layered LiCoO2 (R-3m, No. 166) was studied in DFT-PBE, where its lowest optical-branch frequency at the BZ center (negative for an imaginary mode) equals 223.7 1/cm. Within DFT (r2SCAN), tetragonal Ca4AsBiO (I4mm, No. 107) is found to have a lowest optical-branch frequency at the BZ center (negative for an imaginary mode) of 76.29 1/cm. Within SevenNet-0 (machine-learned potential), rhombohedral Ga5P2As2Sb (R3m, No. 160) is found to have a lowest optical-branch frequency at the BZ center (negative for an imaginary mode) of 35.37 1/cm. tetragonal HfW2N3 (I4/mmm, No. 139) was studied in MACE-MPA-0 (machine-learned potential), where its lowest optical-branch frequency at the BZ center (negative for an imaginary mode) equals 45.01 1/cm. Pt2PdNiSi4 (Pm) was studied in PET-OMat-S (machine-learned potential), where its lowest optical-branch frequency at the BZ center (negative for an imaginary mode) equals 52.84 1/cm. orthorhombic ordered Sn0.2Ge0.1Si0.7 (Imm2, No. 44) was studied in PET-MAD-S 1.6 (machine-learned potential), where its lowest optical-branch frequency at the BZ center (negative for an imaginary mode) equals 61.55 1/cm. Within MACE-MPA-0 (machine-learned potential), tetragonal SrSnTi2O6 (P4mm, No. 99) (remark: doubtful: it relaxed to a cell whose proportions differ from the given one's by over 8%) is found to have a lowest optical-branch frequency at the BZ center (negative for an imaginary mode) of -56.63 1/cm. trigonal In3AlGa2P6 (P31m, No. 157) was studied in DFT-PBE, where its lowest optical-branch frequency at the BZ center (negative for an imaginary mode) equals 64.98 1/cm.